Simulation summary

α-cristobalite SiO2(101) with 4.9 single silanols per nm², etch step (*O)3ZrF + HF(g) → (*O)2ZrF2···*OH (HF adding across the Zr-O back bond; Zr in place of the reacting Si atom), 1.63 nm² cell | RPBE//r2SCAN+rVV10 (remark: not checked against measurements; a lower adsorbed state, with the proton already passed, may exist) | ΔE_ads prior to reaction (< 0 when bound) -0.34 eV
H/Si(111), reaction BCl3(g) + H* → BCl2* + HCl(g) (exchange with a surface group; the two bonds swap partners) at a surface Si atom, periodic cell with a 1.15 nm² cross section | r2SCAN+rVV10 (remark: not checked against measurements) | ΔE_ads of the pre-reaction complex (negative when bound) -0.24 eV | energy of reaction ΔE_r (reactants and products both separated) 0.62 eV | energy of the adsorbed products relative to the separated reactants, prior to desorption 0.46 eV | desorption energy of the gas-phase product 0.16 eV